DFT results

| formula | system | theory | remark | forward intrinsic coercive field (maximum-slope estimate from the switching path) [MV/cm] | theoretical intrinsic coercivity from the steepest slope of the polarization-reversal path, backward [MV/cm] |
|---|---|---|---|---|---|
| HfO₂ in the polar orthorhombic Pca2_1 phase | coherent (nucleation-free) switching via the tetragonal phase, (001) film, -1% biaxial strain | r²SCAN+rVV10 | this method missed its lab check; real films switch at far lower fields | 20.0 | 19.9 |